First-principles data

| compound | symmetry | system | method | CBM depth below vacuum [eV] | measured |
|---|---|---|---|---|---|
| indium sesquioxide | Pbcn | (100) surface, 15.9-Å-thick slab | vdW-DF-C09 | 5.02 | In2O3 (Ia-3): electron affinity 4.5 eV |